formula  space group  system  functional  remark  result
amorphous In-Ga-Zn oxide (In:Ga:Zn = 4:1:1)  -  O atom (bonded to 3 In and 1 Zn; 3.54 Å from the defect) at interstitial H (charge -1; as H on metal; nearest metals In at 1.8 Å, In at 2.1 Å, Zn at 3.0 Å, In at 3.1 Å and In at 3.4 Å)  HSE06 on r2SCAN geometries  such values missed their lab check; a learned potential made the glass; usually not the lowest form at this charge  C_Q(¹⁷O) -1.34 MHz
gas-phase reaction Ru(C2H5)Cp(CO)2 + Si(OH)(OSiH3)3 → Ru(C2H5)(OH)(CO)2 + Si(OSiH3)3(cyclo[CHCHCHCHCH])  -  second reactant: a molecular model of a lone silanol; surface modeled: silica  PW6B95-D3(BJ)//ωB97X-D3(BJ)  not checked against measurements  ΔHr(T = 298 K) 264.1 kJ mol⁻¹
amorphous In-Ga oxide (In:Ga = 2:1)  -  O atom (bonded to 3 In and 1 Ga; 2.97 Å from the defect) at interstitial H (charge +1; as a hydroxyl; nearest metals In at 2.5 Å, In at 2.6 Å, In at 2.7 Å, In at 2.7 Å and Ga at 3.2 Å)  DFT-r2SCAN  not checked against measurements; a learned potential made the glass; without the cell's charged background, about 0.2 eV higher per unit of positive charge; with the core hole its sign may differ  initial-state contribution to the O 1s binding energy shift from the average over O atoms in the defect-free film -0.15 eV; ΔEB(O 1s, initial state) with respect to the same site in the defect-free cell 0.03 eV
the reaction MoF6* + B* → MoF5* + BF* on Mo(110) precovered with 23.2 B per nm²  -  1.12 nm² cell  harmonic transition-state theory on rev-vdW-DF2  this method missed its lab check on clean surfaces' barriers; the path's real top is probably higher; only an estimate, as no saddle converged  log10 of the forward rate constant in s⁻¹ at 200 °C, per site at unit coverages 10.5; log10 of the forward rate constant in s⁻¹ at 300 °C, per site at unit coverages 11.1; log10 of the forward rate constant in s⁻¹ at 400 °C, per site at unit coverages 11.5
interstitial H near the interface of amorphous Al2O3 on ZnO(11-20)  -  2.3 Å into the ZnO from interface 1, bonded to 1 O at charge +1, bonded to 2 Zn at charge -1  DFT-HSE06  one site in one model; a metastable level; this method missed its lab check; includes rebonding  defect level above the ZnO VBM for a change of charge from 0 to -1 with atoms frozen in the initial-state geometry 3.05 eV; relaxation energy after the vertical transition from charge 0 to -1 1.51 eV; defect level above the ZnO VBM for a change of charge from -1 to 0 with atoms frozen in the initial-state geometry 0.42 eV; relaxation energy after the vertical transition from charge -1 to 0 1.12 eV; configuration-coordinate difference ΔQ between the 0 and -1 charge states 6.9 amu^½ Å
ZnInGaO4  R3m  Fe on In's site, ordered model, charge +1, 4 unpaired electrons, no free-carrier scattering, 1e20 defects/cm³, averaged over directions  r2SCAN + T-matrix and Boltzmann transport  this method missed its lab check on dopants that give free carriers; leaves out scattering by the defect's spin or reorientation; the change in the bonds probably reaches beyond the atoms calculated; the real, disordered material conducts heat much less well  κL (300 K, defect mass perturbation only) 23.0 W m⁻¹ K⁻¹
Rh (rhodium metal)  Fm-3m, #225  in compression along [110], other stresses relaxed  DFT-r2SCAN  past the first instability in r2SCAN  strain energy at 19% compressive strain 1148.8 meV per atom; strain energy at 20% compressive strain 1275.5 meV per atom; strain energy at 22% compressive strain 1572.8 meV per atom
one Re atom on free-standing monolayer 1H-WSe2 with two neighbouring empty Se columns  -  at the transition state for passing through  r2SCAN+rVV10  -  sheet distortion energy (E_dist) 2.81 eV
adsorbate-free Cu(111)  -  band of the symmetric Si-C stretch of CH3 bonded to Si (one mode per cell) at the reacting site after the step SiMe3(NMe2) → SiMe3* + NMe2*, 0.9 nm² cell  rev-vdW-DF2  such values missed their lab check in r2SCAN+rVV10; the product may have lower forms  vibrational frequency in the harmonic approximation 592 cm⁻¹
m-hafnia  -  N(O)-Y(Hf), charge -1, spin 1/2, on the O site with 4 Hf at a mean 2.20 Å, about C1 symmetry, nucleus: O with 3 Hf at 2.04 to 2.15 Å, 2.79 Å from the atom with the most spin  DFT-HSE06  this charge is never the stable one  ¹⁷O A_iso -8.67 MHz; anisotropic ¹⁷O hyperfine coupling constant b (A∥ = a + 2b) -5.80 MHz; CQ(¹⁷O) -0.68 MHz; EFG asymmetry (Vxx − Vyy)/Vzz 0.60; atomic spin population (Voronoi partitioning) 0.033 electrons; local s-channel spin population (PAW-sphere projection) 0.001 electrons
gaseous Ir(EtCp)(CO)2  -  name: dicarbonyl(ethylcyclopentadienyl)iridium  G0W0@ωB97X-D3(BJ)//ωB97X-D3(BJ)  not checked against measurements  binding energy of occupied level 19, counted from the highest, with levels of like energy grouped 18.4 eV; binding energy of occupied level 20, counted from the highest, with levels of like energy grouped 18.6 eV; binding energy of occupied level 21, counted from the highest, with levels of like energy grouped 18.9 eV; binding energy of occupied level 22, counted from the highest, with levels of like energy grouped 20.8 eV; binding energy of occupied level 23, counted from the highest, with levels of like energy grouped 23.0 eV; binding energy of occupied level 24, counted from the highest, with levels of like energy grouped 25.0 eV
amorphous In-Zn oxide (In:Zn = 2:1)  -  O atom (bonded to 4 In; 3.80 Å from the defect) at an O vacancy holding one H (charge -1; as H on metal; the missing O was bonded to 2 In and 2 Zn; nearest metals Zn at 1.8 Å, In at 1.8 Å, Zn at 2.3 Å, In at 2.3 Å and Zn at 3.3 Å)  DFT-r2SCAN  not checked against measurements; a learned potential made the glass; the structure isn't a minimum in HSE06; it may ionize in a larger cell; metals trap two of the electrons, and in HSE06 such forms are almost never as stable as charge +1; without the cell's charged background, about 0.2 eV higher per unit of positive charge; with the core hole its sign may differ  initial-state contribution to the O 1s binding energy shift from the average over O atoms in the defect-free film 0.20 eV; ΔEB(O 1s, initial state) with respect to the same site in the defect-free cell -0.16 eV
dissociation of adsorbed Si(CH₃)₃(N(C(CH₃)(NCH₃))(CH₃)) into adsorbed Me-amd and adsorbed Si(CH₃)₃ on Ni(111)  -  Me-amd: N,N'-dimethylacetamidinate  harmonic transition-state theory on rev-vdW-DF2  this method missed its lab check on barriers  log10 of the rate constant of the forward reaction in s⁻¹ at 200 °C 3.6; log10 of the rate constant of the forward reaction in s⁻¹ at 300 °C 5.3; log10 of the rate constant of the forward reaction in s⁻¹ at 400 °C 6.4; log10 kb (s⁻¹ per site, unit coverages) at 300 °C -2.4; reactive sticking coefficient at 300 °C (log10) -3.6
fluorine loss from adsorbed TiF₃ (TiF₃* → TiF₂* + F*) on the Si/Ti-terminated C54-TiSi₂(131) slab with bulk axes a < b < c  -  -  rev-vdW-DF2  this method missed its lab check  barrier height from the adsorbed reactant to the transition state 1.04 eV
ordered Ga₀.₅Al₀.₅Sb  P-4m2, #115  W(Ga) center, an ordered alloy  DFT-HSE06  spin-orbit coupling matters here, and is left out; less sure for a partly filled d or f shell; a charge may not be stable  (0/-1) thermodynamic transition level above the valence band edge 0.99 eV; (0/-1) thermodynamic transition level below the conduction band edge 0.10 eV
the gas-phase dissociative electron attachment e⁻ + LaCl3(PMe3) → LaCl2(PMe3)⁻ + Cl  -  -  PBE0-D3(BJ)//ωB97X-D3(BJ)  not checked against measurements; a ground state's spin is unsure  thermodynamic threshold (T = 0 K) 4.84 eV
adsorbate-free W(110)  -  surface W atom (bonded to H and 10 W; 0.1 Å below the adsorbate-free surface's top heavy atom) beside the adsorbed product of the step Ta(NMe2)5 → Ta(NMe2)4* + NMe2*, coverage 0.88 per nm²  RPBE ΔSCF on r2SCAN+rVV10 geometries  its lab check passed, but had no case like this; the product may have lower forms  W 4f7/2 binding energy (referenced to the Fermi level, calibrated to one measured line) 31.05 eV; W 4f7/2 relative binding energy (substrate line set to zero) -0.34 eV
rutile germania  -  F(O)-V(O), charge 0, spin 1/2, about C2v symmetry, nucleus: O with 3 Ge at 1.87 to 1.98 Å, 1.98 Å from the atom with the most spin, mean of 2 alike  DFT-HSE06  -  oxygen-17 hyperfine interaction tensor eigenvalue closest to zero -14.8 MHz; intermediate-magnitude principal value of the ¹⁷O hyperfine tensor -14.8 MHz; largest-magnitude principal value of the ¹⁷O hyperfine tensor -20.5 MHz; core contribution to the ¹⁷O Fermi contact term 1.00 MHz
MoO₂Br₂* on Mo₃Si(110) (Si-terminated) with 7.4 Cl per nm² pre-adsorbed  -  1.35 nm² cell  r2SCAN+rVV10//rev-vdW-DF2  the same calculation in rev-vdW-DF2 missed its lab check on clean surfaces; the layer rearranges into a higher form than its reference, and a lower one may exist; it may split as it lands; it binds differently on the clean surface  ΔE_ads relative to the clean surface (positive = weaker adsorption) 2.13 eV
adsorbate-free Ir(111)  -  C atom (bonded to 3 H and Al; C-Al 1.98 Å) of intact adsorbed AlHMe2, coverage 0.98 per nm²  r2SCAN ΔSCF on r2SCAN+rVV10 geometries  its lab check passed, but had no case like this; at best metastable, as a reacted form is lower  C 1s binding energy (referenced to the Fermi level, calibrated to one measured line) 283.01 eV
hexagonal La₂O₃(0001) hydroxylated to 10.0 OH/nm²  -  reaction O-H* + InMe3 → O-InMe2* + CH4 (first ligand exchange), 1.20 nm² cell  RPBE//r2SCAN+rVV10  not checked against measurements  precursor-state adsorption energy before reaction (negative = bound) -0.40 eV; reaction energy for the lowest-energy site found, between separated reactants and separated products -1.15 eV
AlN(10-10) with OH and H coadsorbed one per site on all first-layer Al and N atoms respectively  -  band of the antisymmetric N-C stretch of CH3 bonded to N (3 modes per cell) at the reacting site after the step O-H* + Hf(NMe2)4 → O-Hf(NMe2)3* + HNMe2, 0.9 nm² cell  rev-vdW-DF2  the product may have lower forms  ⟨d⟩ of the stretching bonds 1.452 angstrom
In-Ga-Zn oxide (amorphous, 3:2:1 metal atomic ratio)  -  Ga atom (neighbours O at 1.82, 1.82 and 1.86 Å; H at 1.58 Å; nearest metal In at 2.90 Å; 1.58 Å from the defect) at an O vacancy holding two H (charge 0; as two H on metals; the missing O was bonded to 2 In and 1 Ga; nearest metals Ga at 2.0 Å, In at 2.0 Å, In at 2.2 Å, Ga at 3.2 Å and Ga at 3.4 Å)  LAK on r2SCAN geometries  such values missed their lab check; a learned potential made the glass  NQCC C_Q for Ga-71 -4.7 MHz; electric-field-gradient (EFG) asymmetry η 0.64
vacancy-compensated Y-doped ZrO₂ in the antipolar Pbca structure, 12.5% Y on cation sites, 3.12% V_O on O sites  -  clamped to the polar phase's (001) plane at -2% biaxial strain, in its own lowest orientation, one quasi-random Zr28Y4O62 cell  r2SCAN+rVV10  -  Q_Bader(Y), mean 2.25 e; Q_Bader(Zr), mean 2.68 e; Q_Bader(O), mean -1.35 e
Ir(CH₂CHCH)* → Ir* + CH₂CHCH* on the Si-terminated IrSi(011) surface (b < a < c setting) with 15.3 Si nm⁻² preadsorbed  -  1.57 nm² cell  r2SCAN+rVV10//rev-vdW-DF2  the same calculation in rev-vdW-DF2 missed its lab check on clean surfaces' barriers; the surface itself rearranges; an adsorbed state may be short-lived; the layer is metastable; the barrier may be too low, as DFT didn't follow the whole path  reverse activation barrier from the separately adsorbed products 1.24 eV
an O vacancy with added OH near the interface of nitrided SiO2 on the polar faces of 4H-SiC  -  0.9 Å into the amorphous SiO2 from interface 1, the Si face, (0001), of 4H-SiC against nitrided SiO2  DFT-HSE06  one site in one model; one charge is only metastable; a lower structure may be missing; this method missed its lab check  ε(+1/0) − E_VBM, 4H-SiC 3.23 eV
amorphous In-Ga oxide (In:Ga = 1:2)  -  O atom (neighbours Ga at 1.85 Å (which has 4 O), In at 2.10 Å (5 O), In at 2.16 Å (5 O)), defect-free, quenched sample 5, 1 eV broadening, energy scale calibrated to ZnO's measured peak  r2SCAN with a full core hole  such values missed their lab check; a learned potential made the glass  O K-edge onset energy (σ = 0.25 Mb) 532.01 eV; center of gravity of the O K-edge absorption from 528 to 548 eV 538.38 eV; O K-edge XANES peak energy (peak 1 of 4) 533.6 eV; E_peak (O K-edge XAS, 2nd of 4 peaks) 535.9 eV; energy of the 3rd of 4 peaks in the O K-edge XAS spectrum 539.2 eV; O K-edge XAS peak position (4th of 4 peaks) 546.2 eV
PtAl₂ (platinum dialuminide)  Fm-3m, #225  free-standing 0.46 nm diameter [110] nanowire, 4 atoms per repeat, as Al3Pt, 300 K, current along the wire  RPBE on rescaled r2SCAN geometries  not checked against measurements  ballistic electrical conductance for a chemical potential shift of -0.2 eV 1.95 G₀; ballistic electrical conductance for a chemical potential shift of -0.1 eV 3.37 G₀; ballistic electrical conductance for a chemical potential shift of +0.1 eV 3.87 G₀; ballistic electrical conductance for a chemical potential shift of +0.2 eV 2.19 G₀
ordered Hf₀.₅Zr₀.₅O₂  Pc, #7  Ga(Hf)-Hᵢ, polar orthorhombic phase, Hf and Zr in alternate (001) planes, charge -1, spin 1/2, about C1 symmetry, nucleus: Zr with 7 O at 2.03 to 2.28 Å, 3.28 Å from the atom with the most spin  DD-PBE0 on HSE06 geometries  this charge is never the stable one  ⁹¹Zr quadrupole coupling constant CQ -23.3 MHz; atomic spin population (Voronoi partitioning) 0.004 electrons
amorphous Ga-Zn oxide (Ga:Zn = 1:2)  -  O atom (bonded to 1 Ga and 2 Zn; 3.02 Å from the defect) at interstitial H (charge -1; as a hydroxyl; nearest metals Zn at 2.3 Å, Zn at 2.4 Å, Zn at 2.6 Å, Zn at 2.7 Å and Ga at 3.0 Å)  LAK on r2SCAN geometries  such values missed their lab check; a learned potential made the glass; metals trap two of the electrons, and in HSE06 such forms are almost never as stable as charge +1; includes a lasting rearrangement of the glass; the sign means little, as η is near 1  C_Q(¹⁷O) -4.16 MHz
amorphous In-Ga-Zn oxide (In:Ga:Zn = 1:1:4)  -  O atom (bonded to 1 In and 2 Zn; 3.62 Å from the defect) at an O vacancy with one H 2.1 Å away (charge -1; as H on metal; the missing O was bonded to 1 Ga and 2 Zn; the metals nearest to the vacant site are Ga at 1.5 Å, Zn at 1.6 Å, Zn at 1.9 Å, Ga at 3.3 Å and Zn at 3.4 Å)  LAK on r2SCAN geometries  such values missed their lab check; a learned potential made the glass; it may ionize in a larger cell; metals trap two of the electrons, and in HSE06 such forms are almost never as stable as charge +1  C_Q(¹⁷O) 3.10 MHz
β-Si₃N₄(0001) functionalized with 6.0 NH₂ and 6.0 NH per square nanometer  -  reaction N-SiH2Cl* + N → N-SiHCl* + NH (hydrogen abstraction by a radical; following N-H* + SiH2Cl2 → N-SiH2Cl* + HCl; the grafted Si is bonded to one NH of the surface), 1.50 nm² cell  r2SCAN+rVV10  no other adsorption site was searched  ΔE_ZPE for reactant adsorption before reaction 0.01 eV